{"formula": "Au_4 cluster on the bare buckled-dimer Si(100) surface in its p(2×2) cell", "case": "most stable structure located, not reacted with the substrate", "xc": "HSE06+D3(BJ)//r2SCAN+rVV10", "remark": "the same calculation in r2SCAN+rVV10 missed its lab check; rests on an intact structure that is metastable against reacting with the surface; the program warned about an electronic state", "binding energy per atom against free atoms (positive if bound) [eV]": 3.38, "energy to split into adsorbed clusters of 2 and 2 atoms [eV]": -0.29}